Calculated properties

compound; space group; system; theory; nearest-neighbor Sn-N distance (charge state +1) [Å]; Sn dopant offset from the lattice site at q = +1 [Å]; nearest-neighbor Sn-N distance (charge state -1) [Å]; Sn dopant offset from the lattice site at q = -1 [Å]; nearest-neighbor Sn-N distance (charge state -3) [Å]; Sn dopant offset from the lattice site at q = -3 [Å]
YAl3N4; Cm; Sn on Al's site, an ordered alloy, on the 2a site with 4 N neighbours at a mean 1.96 Å; DD-RSH-CAM; 2.07; 0.05; 2.18; 0.16; 2.28; 0.45